PdTeSe in P21/m; r2SCAN; reflectance (450 nm): 69 %; reflectance (550 nm): 70 %; reflectance (633 nm): 69 %; reflectance (650 nm): 68 %
Zn₃Ag₄MgCa₂ in No. 115; r2SCAN; electrons per atom (filled shells, Ag 4d): 9.9; band centre from the Fermi level (filled shells, Ag 4d): -5.22 eV; electrons per atom (filled shells, Zn 3d): 10; band centre from the Fermi level (filled shells, Zn 3d): -7.53 eV